{"compound": "wolframite-type scandium niobate", "system": "silver at the scandium position, 1 out of 4", "method": "rSCAN", "total spin magnetic moment of the cell [μB]": 2, "highest spin magnetic moment among all atomic sites [μB]": 0.763}
{"compound": "YFeGe2", "space_group": "R-3m", "system": "neutral Y vacancy, 32-atom cell", "method": "LDA", "remark": "not the ground state; doubtful", "total spin magnetic moment of the cell [μB]": 11.94}
{"compound": "RbScCr2O8", "space_group": "C2/m", "system": "neutral Sc-on-Cr antisite, 36-atom cell", "method": "r2SCAN+rVV10", "total spin magnetic moment of the cell [μB]": 1, "highest spin magnetic moment among all atomic sites [μB]": 0.360}
{"compound": "copper cobalt tin selenide (Cu2CoSnSe4)", "space_group": "I-42m", "system": "zinc at the copper position, 1 out of 8", "method": "HSE", "remark": "doubtful", "total spin magnetic moment of the cell [μB]": 0.000, "highest spin magnetic moment among all atomic sites [μB]": 2.496}